First-principles data

Crystal & Space group & Case & Method & Remark & Isotropic ²⁹Si hyperfine coupling a [MHz] & Axial ²⁹Si hyperfine coupling b (A∥ = a + 2b) [MHz] \\
\hline
4H-SiC & - & substitutional Ti on the Si site adjacent to substitutional Cl on the C site, 4H polytype, charge -1, spin 1, on the quasi-cubic site of C and the quasi-cubic site of Si, about Cs symmetry, nucleus: Si with 4 C at 1.81 to 1.91 Å, 3.17 Å from the atom with the most spin, mean of 4 alike & HSE06 & the isotropic part lacks core polarization & -8.72 & -0.57 \\
diamond cubic Si & Fd-3m & Au on Si's site next to interstitial Mn, charge +1, spin 3/2, about C3v symmetry, nucleus: Si with 4 Si at 2.35 to 2.37 Å, 6.08 Å from the atom with the most spin, mean of 6 alike & r2SCAN on HSE06 geometries & may be spin-contaminated; sensitive to the k-mesh; the isotropic part lacks core polarization & 5.13 & 1.16 \\